crystal	symmetry	system	method	remark	total energy with respect to the Cm-ordered phase [meV atom⁻¹]
AlGaAs2	Cm	-	r2SCAN0	doubtful: it includes the strain energy of another functional's geometry	-0.212
Ti2CN	C2/m	-	rSCAN	doubtful: it includes the strain energy of another functional's geometry	3.345
GaAl2Sb3	Imm2	-	HSE	doubtful: it includes the strain energy of another functional's geometry	-0.120
GeSiN2O	P1	P1 order with 62% unlike pairs	PW91	doubtful: it includes the strain energy of another functional's geometry	-5.071
InGa2AlSb4	P1	P1 ordering, 56% unlike pairs	HSEsol	doubtful: it includes the strain energy of another functional's geometry	1.339
TaVMoO8	P1	P1 ordering, 80% unlike pairs	DFT-LDA	doubtful: it includes the strain energy of another functional's geometry	3.721
Ge2Sb2Te5	P1	P1 ordering, 56% unlike pairs	PBEsol0	doubtful: it includes the strain energy of another functional's geometry	-2.219
GaAl2P3	Cmc2_1	Cmc21 ordering, 56% unlike pairs	PBE+D3	doubtful: it includes the strain energy of another functional's geometry	0.770
Li3PSeS3	Aem2	-	HSE	doubtful: it includes the strain energy of another functional's geometry	0.784
Ga4PAs2Sb	P1	P1 order with 60% unlike pairs	PBE+D3	doubtful: it includes the strain energy of another functional's geometry	-0.494
Zr8C3N5	C2/m	C2/m ordering, 46% unlike pairs	WC	doubtful: it includes the strain energy of another functional's geometry	-5.287
In2SbAs	Cm	ordered, space group R3m	MS2	-	12.52
Ge2BiSbTe5	P1	P1 ordering, 44% unlike pairs	GGA-PBEsol	-	-3.148
In2GaAlN4	P1	P1 ordering, 56% unlike pairs	GFN1-xTB (tight binding)	-	0.121
ScInN2	P4/mmm	-	r²SCAN	doubtful: it includes the strain energy of another functional's geometry	13.60
SnGeSi6	P1	P1 ordering, 67% unlike pairs	GGA-PBE	-	-0.785
Nb4As3P	P1	P1 order with 44% unlike pairs	r2SCAN+D3(BJ)-ATM	doubtful: it includes the strain energy of another functional's geometry	2.382
Hg2SSe	Pmc2_1	-	revPBE	doubtful: it includes the strain energy of another functional's geometry	-2.019
SnC8Si	P1	P1 ordering, 60% unlike pairs	PET-OMat-S (machine-learned potential)	-	38.94
TaNb3P4	P1	P1 ordering, 50% unlike pairs	GGA-PBE	-	0.039
AlGa3As2Sb2	P1	P1 ordering, 42% unlike pairs	HSE	doubtful: it includes the strain energy of another functional's geometry	-19.12
SnGe3Se4	R3m	-	rev-vdW-DF2	doubtful: it includes the strain energy of another functional's geometry	7.696
CdTaVO6	P-1	P-1 order with 67% unlike pairs	GGA-PBE	doubtful: it includes the strain energy of another functional's geometry	-8.813
Zn2VAsO7	C2/m	C2/m ordering, 100% unlike pairs	PBE+U	doubtful: it includes the strain energy of another functional's geometry	1.982
SnGeBi2Te5	P1	P1 order with 56% unlike pairs	SCAN	doubtful: it includes the strain energy of another functional's geometry	0.558
Mg4Zn3O7	C2/m	C2/m ordering, 43% unlike pairs	MACE-MPA-0 (machine-learned potential)	-	1.822
Pt3Se2Te4	C2/m	C2/m order with 50% unlike pairs	MACE-MPA-0 (machine-learned potential)	doubtful: it includes the strain energy of another functional's geometry	-1.626
Al2PAs	Pm	-	GGA-PBEsol	-	2.276
Cd2SSe	Pmc2_1	-	MACE-MPA-0 (machine-learned potential)	-	-3.544
MgCd2HgS4	P1	P1 order with 56% unlike pairs	GGA-PBEsol	-	-0.186
CdZn3O4	Cm	P1 order with 46% unlike pairs	GGA-PBE	doubtful: it includes the strain energy of another functional's geometry	-8.361
HfTaC2	C2/m	ordered, space group C2/m	DFT-LDA	doubtful: it includes the strain energy of another functional's geometry	3.833